First-principles data

compound  symmetry  system  method  remark  result
WSTe  -  neutral tungsten monovacancy (V_W) (12-fold site) in a sheet, 36-atom cell, from the pure elements  MACE-MPA-0 (machine-learned potential)  -  formation enthalpy 2.04 eV
LiCdI3  C2/m, No. 12  two-dimensional structure, 2 layers  r2SCAN-L  -  ionization energy 6.49 eV
magnesium ditelluride (MgTe2)  Pnnm, No. 58  (010) facet, 7.0 Å film  HSE06  -  calculated bandgap 1.51 eV
TiCu4  I4/m  (100) surface, 5.8 Å film  PBEsol  -  work function φ 4.59 eV
La2Cu4Ga3Sn  C222, No. 21  gold atom occupying a gallium lattice site (Au_Ga) (5-fold site), 1 in 9  r2SCAN  -  electronic DOS in a window of about ±0.4 eV centered on the Fermi energy 0.476 states/eV per atom
calcium tungstate (CaWO4)  C2/c, No. 15  rhenium atom occupying a tungsten lattice site (Re_W), 1 in 4  HSE06  -  cell length a 5.258 Å; lattice constant c 11.44 Å; ⟨d⟩ from the doped site to its 4 NNs 1.778 Å; relative change in volume per atom 0.132 %
ordered Cd0.875Zn0.125S  Imm2, No. 44  neutral cadmium monovacancy (V_Cd) (site 3 of 4), 32-atom cell  HSE06  -  calculated width of the largest electronic gap close to EF 1.193 eV; calculated HOMO-LUMO energy gap ΔEHL 0.000 eV
NiZrGeAs  P4/nmm, No. 129  -  MACE-MPA-0 (machine-learned potential)  -  lowest zone-center optical phonon frequency (negative if imaginary) 106.1 cm⁻¹
ordered In0.2Al0.8P0.2Sb0.8  I-4, No. 82  (100) facet, 19.2 Å film  HSE12  -  electron affinity (EA) 4.15 eV
ordered Cd0.6Zn0.4Te0.2Se0.8  Cm, No. 8  -  PBEsol  -  volume 26.7 Å^3/atom
ordered In0.5Ga0.5Se  Pmm2, No. 25  -  r2SCAN+rVV10  -  calculated width of the largest electronic gap close to EF 1.013 eV; calculated HOMO-LUMO energy gap ΔEHL 1.013 eV
VCr8  I4/mmm  (100) surface, 8.5 Å film  r2SCAN  doubtful: a missing or small moment may come from starting with too little spin, or none  minimum interatomic distance 2.231 Å